First-principles data

CaSbO$_{3}$ (R-3)
functional: DFT-HSE06
V/N: 13.6 Å3/atom